Calculated properties

When calcium-doped Hf0.5Zr0.5O2 in the polar Pca2_1 phase, Ca on 3.12% of cation sites with compensating V_O on 1.56% of O sites (clamped to the polar phase's (001) plane at +3% biaxial strain, in its own lowest orientation, one quasi-random Zr16Hf15CaO63 cell) is calculated with r2SCAN+rVV10, the average volume per cation is 34.85 Å3 and the σ_∥ (mean in-plane stress, tensile positive) is 8.4 GPa. We ran rev-vdW-DF2 on r2SCAN+rVV10 geometries on single Ti atom on a pristine 2D GaSe sheet, one monolayer thick and freestanding (remark: the same calculation in r2SCAN+rVV10 missed its lab check; a lower state that displaces an atom of the sheet isn't counted) and found that its E_b at the lowest-energy site, relative to the free atom (positive = bound) is 2.99 eV. When the reaction SiH2I* → SiHI* + H* on Cu(111) is calculated with harmonic transition-state theory on optB88-vdW//rev-vdW-DF2 (remark: the same calculation in rev-vdW-DF2 missed its lab check on barriers), the lg(k_fwd/s⁻¹) at 200 °C is 4.7, the lg(k_fwd/s⁻¹) at 300 °C is 6.0, the lg(k_fwd/s⁻¹) at 400 °C is 6.9 and the 300 °C reverse rate constant per site at unit coverages, log10(k/s⁻¹) is 8.3. We ran ωB97M-V//ωB97X-D3(BJ) on the reaction SnH2(C2H4)⁺(g) → SnH(C2H4)(g) + H⁺(g) (remark: not checked against measurements) and found that its D(0 K) is 8.38 eV. When an O vacancy occupied by two H in amorphous In-Ga-Zn oxide with In:Ga:Zn = 2:1:2 (mean over sites, Fermi level at the conduction band minimum, against ½O2 and ½H2) is calculated with DD-PBE0 (remark: a learned potential made the glass; not checked against measurements), the formation energy in charge state +2 is 3.07 eV and the formation energy in charge state 0 is 3.87 eV. We ran r2SCAN on SiGe (space group F-43m) doped with 7.3×10²⁰ cm⁻³ Bi occupying 3.12% of the Ge sublattice (ordered alloy, periodic array of neutral dopants, at the undoped r2SCAN lattice, no spin-orbit coupling) (remark: not checked against measurements) and found that its E_F − E_C is 0.213 eV. When an In atom (bonded to 5 O; 3.21 Å from the defect) at interstitial H (charge +1; as a hydroxyl; nearest metals Zn at 2.3 Å, Zn at 2.4 Å, Ga at 2.5 Å, Ga at 2.8 Å and In at 3.2 Å) in a-InGaZnO4 cooled at a rate of 270 × 10¹² K/s is calculated with HSE06 on r2SCAN geometries (remark: such values missed their lab check, which had only other elements; a learned potential made the glass), the ¹¹⁵In quadrupolar coupling constant C_Q is 386 MHz. When Al-terminated Al3Ti(110) with an adlayer of CH3C (1.4 nm² cell) is calculated with rev-vdW-DF2, the work function Φ at 0.7 nm⁻² is 4.21 eV, the average net Bader charge on each adsorbate at 0.7 nm^-2 is -1.74 e, the work function Φ at 2.9 nm⁻² is 4.08 eV, the average net Bader charge on each adsorbate at 2.9 nm^-2 is -1.78 e, the work function Φ at 4.3 nm⁻² is 4.02 eV and the average net Bader charge on each adsorbate at 4.3 nm^-2 is -1.79 e. When a 5-layer stack of MoS2 in AbA BaB AcA BaB AbA stacking (sites lettered from the bottom, anions in capitals) is calculated with HSE06 on r2SCAN+rVV10 geometries (remark: not checked against measurements), the Γ-point valence band edge referenced to the upper vacuum level is -5.735 eV, the layer 1 character of the valence-band maximum (bottom layer = 1) is 4 %, the layer 2 character of the valence-band maximum (bottom layer = 1) is 24 %, the layer 3 character of the valence-band maximum (bottom layer = 1) is 44 %, the layer 4 character of the valence-band maximum (bottom layer = 1) is 24 % and the layer 5 character of the valence-band maximum (bottom layer = 1) is 4 %. When an O atom (neighbours Ga at 1.84 Å (which has 4 O), Ga at 1.93 Å (5 O), Zn at 2.04 Å (5 O)) in amorphous In-Ga-Zn oxide (In:Ga:Zn = 1:3:2) (defect-free, quenched sample 1, 1 eV broadening, energy scale calibrated to ZnO's measured peak) is calculated with LAK with a full core hole on r2SCAN geometries (remark: such values missed their lab check; a learned potential made the glass), the position of the 5th of 5 absorption peaks at the O K edge is 543.5 eV. When the reaction Ga* + F* + HCl(g) → GaCl* + HF(g) at a top Ga atom (originally bonded to 6 F) on GaF3 (01-12) facet at its site of sixfold coordination (2.01 nm² cell) is calculated with HSE06-D3(BJ)//r2SCAN+rVV10 (remark: not checked against measurements), the reaction energy for uptake of the ligand is -0.31 eV. When an O atom (bonded to 2 In and 2 Zn; 2.70 Å from the defect) at an O vacancy holding one H (charge +1; as H on metal; the missing O was bonded to 2 In and 2 Zn; nearest metals Zn at 1.9 Å, In at 2.0 Å, In at 2.2 Å, Zn at 2.4 Å and Zn at 3.0 Å) in amorphous In-Ga-Zn-O (In:Ga:Zn = 5:1:6) is calculated with HSE06 on r2SCAN geometries (remark: such values missed their lab check; a learned potential made the glass; the sign means little, as η is near 1), the ¹⁷O C_Q is 2.01 MHz.